First-principles data

[CCSD(T)//ωB97X-D3(BJ)] gaseous Mn(MeCp), name: (methylcyclopentadienyl)manganese (remark: not checked against measurements): vertical electron affinity = 0.53 eV, EA_adiab = 0.62 eV, vertical photodetachment energy of the anion = 1.31 eV